[MACE-MPA-0 (machine-learned potential)] CoPt2Al4 (R-3m): stiffness matrix element C44 = 64.62 GPa, VRH Poisson's ratio = 0.307, v_L (polycrystal) = 5.332 km s⁻¹, polycrystalline transverse sound velocity = 2.814 km s⁻¹, elastic-constant Debye temperature T_D = 380.6 K
[r2SCAN meta-GGA] BaCaBiSbO6 (R3): mass density = 6.707 g/cc, average nearest-neighbor distance = 2.134 Å, a-axis length = 5.994 Å, cell parameter along the c axis = 14.42 Å, average distance from Ca to its 6 nearest neighbors = 2.455 Å, average distance from Ba to its 6 nearest neighbors = 2.810 Å